{"formula": "TiRhNiAl", "sg": "F-43m, #216", "xc": "MACE-MPA-0 (machine-learned potential)", "bulk modulus B [GPa]": 170}
{"formula": "TaRhPb", "sg": "F-43m, #216", "xc": "PET-OMat-S (machine-learned potential)", "bulk modulus B [GPa]": 158}